Computed values

1. hydroxylated (0001) surface of α-Al$_2$O$_3$ with a bridging OH density of 15.3 nm⁻², reaction O-H* + MnCp2 → O-Mn(C5H5)* + CpH (first ligand exchange), 1.37 nm² surface cell: r²SCAN+rVV10 (remark: the saddle covers only a later part of the step) ZPE shift of the forward reaction barrier, from the adsorbed state -0.22 eV, zero-point vibrational energy (ZPVE) correction to the TS energy, relative to the separated reactants -0.14 eV